Calculated properties

With HISS + transition-state theory with r2SCAN prefactors, we obtain for oxygen vacancy in amorphous indium–zinc oxide (In:Zn atomic ratio 1:3) (sample #1, 153 atoms) (remark: a learned potential made the glass; not checked against measurements; corrected for the glass's own relaxation) an Arrhenius activation energy of the defect diffusivity (q = +2, 100–400 °C) of 1.62 eV and a log10 of the frequency factor D$_0$ for diffusion in cm²/s, charge +2, 100–400 °C of -1.1.
Calculations on interstitial H in amorphous In-Ga-Mg oxide (In:Ga:Mg = 1:1:1) (154-atom sample no. 1) with r2SCAN + transition-state theory (remark: a learned potential made the glass; the activation energy is too high, to judge by measurements on In-Ga-Zn oxides; corrected for the glass's own relaxation) yield an Arrhenius activation energy of the defect diffusivity (q = +1, 100–400 °C) of 1.11 eV and a log10 of the frequency factor D$_0$ for diffusion in cm²/s, charge +1, 100–400 °C of -1.7.
With HISS + transition-state theory with r2SCAN prefactors, we obtain for interstitial H in amorphous In-Sn-Zn oxide (In:Sn:Zn = 1:1:1) (150-atom sample no. 5) (remark: a learned potential made the glass; the activation energy is too high, to judge by measurements on In-Ga-Zn oxides) an Arrhenius activation energy of the defect diffusivity (q = +1, 100–400 °C) of 1.63 eV and a log10 of the frequency factor D$_0$ for diffusion in cm²/s, charge +1, 100–400 °C of 0.4.
Calculations on H interstitial in amorphous In-Sn-O (In:Sn = 5:1) (mean across samples) with HISS + transition-state theory with r2SCAN prefactors (remark: a learned potential made the glass; the activation energy is too high, to judge by measurements on In-Ga-Zn oxides) yield an Arrhenius activation energy of the defect diffusivity (q = +1, 100–400 °C) of 1.42 eV.
Calculations on H_i in a-InGaZnO$_4$ (quench rate 3 K/ps) (sample #6, 168 atoms) with HSE06 (relaxed in HSE06) + transition-state theory with r2SCAN prefactors (remark: a learned potential made the glass; the activation energy is too high, to judge by measurements) yield an Arrhenius activation energy of the defect diffusivity (q = +1, 100–400 °C) of 1.31 eV and a log10 of the frequency factor D$_0$ for diffusion in cm²/s, charge +1, 100–400 °C of -1.6.
Calculations on hydrogen interstitial in a-SnO$_2$ (sample #2, 156 atoms) with HSE06 (relaxed in HSE06) + transition-state theory with r2SCAN prefactors (remark: a learned potential made the glass; the activation energy is too high, to judge by measurements on In-Ga-Zn oxides) yield an Arrhenius activation energy of the defect diffusivity (q = +1, 100–400 °C) of 1.60 eV and a log10 of the frequency factor D$_0$ for diffusion in cm²/s, charge +1, 100–400 °C of -0.7.
Calculations on oxygen vacancy in amorphous indium–gallium–zinc oxide (In:Ga:Zn atomic ratio 2:1:2) (sample #1, 161 atoms) with HSE06 + transition-state theory with r2SCAN prefactors (remark: a learned potential made the glass; not checked against measurements; corrected for the glass's own relaxation) yield an Arrhenius activation energy of the defect diffusivity (q = +2, 100–400 °C) of 1.53 eV and a log10 of the frequency factor D$_0$ for diffusion in cm²/s, charge +2, 100–400 °C of -0.1.